First-principles data

compound	symmetry	system	functional	remark	result
TiPtTe4	C2/m	-	PBE+D3(BJ)	-	formation energy -0.43 eV per atom
InGaS2	R3m	2D form, layer count 1	PBE+D3(BJ)	doubtful	electron affinity 4.54 eV
SnGe2Si21	Cm	-	GGA-PBEsol	doubtful: the gap is so narrow that the bands may be inverted	mean electron effective mass 0.29 electron masses
zinc-blende indium monoantimonide	F-43m	germanium substituting for antimony, sublattice concentration 1/16	GGA-PBEsol	-	lattice constant a 6.490 Å; mean distance from the doped site to its 4 nearest neighbours 2.625 Å; change in volume per atom -1.361 %